Calculated properties

Crystal; Space group; System; Theory; Remark; γ_surf [J m-2]
Pd3MnO8 (10-11) surface; R-3m; -; r²SCAN; -; 1.3
MnPd4; I4/m; (310) surface; r²SCAN; -; 1.7
SnHfO4 (021) surface; P2/c; -; r²SCAN; -; 1.6
SnCo8Sc3 (01-15) surface; R3m; -; r²SCAN; -; 1.9
MoRu2; C2/m; (100) surface; r²SCAN; -; 3.0
Hg8Cs (310) surface; I4/mmm; -; r²SCAN; perhaps lowered by a distortion; 0.1
SnGa2SiS6 (001) surface; Fdd2; -; r²SCAN+rVV10; -; 0.4
MoP2; Cmc21; (061) surface; r²SCAN; -; 1.7
alpha-lithium aluminium hydride (11-2) surface; -; -; r²SCAN; -; 0.2
SnMg2GeN4 (120) surface; Pmn21; -; r²SCAN; -; 1.7
BeFe2 (100) surface; I4/mcm; -; r²SCAN; -; 2.7
zinc-blende ZnS; F-43m; (110) surface; r²SCAN+rVV10; -; 0.7
Tl2MnSnTe4; I-42m; (110) surface; r²SCAN+rVV10; -; 0.3
Fe5ZrSi3 (20-1) surface; P21/m; -; r²SCAN; -; 2.2
AlIn2Sb3 (116) surface; I-4m2; -; r²SCAN+rVV10; -; 0.6
Ni4GeB (100) surface; P21/m; spin-restricted; r²SCAN; -; 1.7